Computed values

According to PBE, Cu2NiSn in Amm2 has an electronic density of states near the Fermi level (within about 0.2 eV) of 0.433 states/eV per atom.